Calculated properties

Within r²SCAN, CaPbLu2O5 (Cmcm) is found to have a D_calc of 8.67 g/cm^3, an E_hull (compound itself excluded from the hull) of 90 meV per atom and a crystal binding energy relative to isolated atoms of 6.13 eV atom⁻¹. CsLi2Sb (Fm-3m) was studied in r²SCAN, where its D_calc equals 3.92 g/cm^3 and its crystal binding energy relative to isolated atoms equals 2.04 eV atom⁻¹. Within r²SCAN, BaNi4S4 (Cmmm) is found to have an atomic volume of 19.6 Å3/atom. Within r2SCAN+rVV10, YAc2O3I3 (P21/m) (no spin) is found to have a D_calc of 6.77 g/cm^3 and a crystal binding energy relative to isolated atoms of 5.83 eV atom⁻¹.